Calculated properties

NbMo2SSe5, neutral Nb-on-Mo antisite (next to 6 Se) in a sheet, 27-atom cell by HSE12 => density of states within about 0.4 eV of the Fermi level 0.149 states/eV per atom
Mo3S3I (space group No. 148), Se-for-I substitution, 1 in 4 by r2SCAN+SOC => density of states within about 0.4 eV of the Fermi level 0.587 states/eV per atom